DFT results

With DFT-r2SCAN, we obtain for the (001) surface of AgRhNd₂ (P2₁/m, #11) a surface energy of 0.99 J/m2.
With r2SCAN+rVV10, we obtain for the (110) surface of dimorphite (As₄S₃) a surface energy of 0.17 J/m2.
With DFT-r2SCAN, we obtain for the (0001) surface of Sn₂Mn₃Ge (P6/mmm, #191) a surface energy of 0.95 J/m2.
With r2SCAN+U, we obtain for the (11-24) surface of TbCrTeO6 (P-31c) a surface energy of 1.41 J/m2.